| compound | space group | functional | mean spins with what they induce (Co) [μB] | mean spins with what they induce (Rh) [μB] |
|---|---|---|---|---|
| Sr3CoRhO6 | C2/c | r2SCAN+U | 3 | 1 |